Q: What does SevenNet-0 (machine-learned potential) give for tetragonal MgBePb2P4 (I-4, No. 82)?
A: The bulk modulus is 52 GPa.

Q: What does PET-OMat-S (machine-learned potential) give for ZrIrNiAl (F-43m)?
A: The bulk modulus is 178 GPa.

Task: estimate the PET-OMat-S (machine-learned potential) result for tetragonal Ti5Co3Al2 (P4/mmm, No. 123).
Answer: bulk modulus 131 GPa

Q: What does EAM (force field) give for orthorhombic FeAgPd5Cu2 (Fmm2, No. 42)?
A: The bulk modulus is 162 GPa.

Q: What does PBEsol give for PdGa3Sn (P21/m)?
A: The bulk modulus is 83 GPa.

Task: estimate the MACE-MPA-0 (machine-learned potential) result for monoclinic CdGa2SnO6 (C2/c, No. 15).
Answer: bulk modulus 106 GPa

Q: What does MACE-MPA-0+D3(BJ) (machine-learned potential) give for Sr2Bi2O2Te3 (C2/m)?
A: The bulk modulus is 35 GPa.

Task: estimate the PET-OMat-S+D3(BJ) (machine-learned potential) result for monoclinic ScSb3Se4TeS (Pm, No. 6).
Answer: bulk modulus 34 GPa

Task: estimate the PBEsol result for monoclinic LuLi5 (C2/m, No. 12).
Answer: bulk modulus 19 GPa

Q: What does HSE06 give for La2S3 (R-3c)?
A: The bulk modulus is 60 GPa.

Task: estimate the HSE06 result for hexagonal Y3Sc2Sb3 (P6_3/mcm, No. 193).
Answer: bulk modulus 74 GPa

Task: estimate the r²SCAN result for CoSiGe (F-43m).
Answer: bulk modulus 160 GPa